Computed values

An F atom (in ClF; bonded to Cl) of reacted ClF3 (split into ClFO (with O from the slab, with no bond to the surface) and 2 × F (on Al)) on amorphous Al2O3 with 7.2 OH per nm² (coverage 0.90 per nm²) was studied in r²SCAN+rVV10 (remark: one small patch, and a learned potential made the glass; the surface is metastable, as it has a lower form; other products may be lower), where its d_F-Cl equals 1.69 angstrom and its vertical distance above the highest heavy atom of the adsorbate-free surface equals 1.5 angstrom.
Within r²SCAN+rVV10, an F atom (in ClF; bonded to Cl) of reacted ClF3 (split into ClF (on O) and 2 × F (on Zr)) on OH-terminated m-ZrO2(-111) (4.5 bridging OH nm⁻²) (θ = 0.75 nm⁻²) (remark: other products may be lower) is found to have a d_F-Cl of 1.88 angstrom and a vertical distance above the highest heavy atom of the adsorbate-free surface of 2.8 angstrom.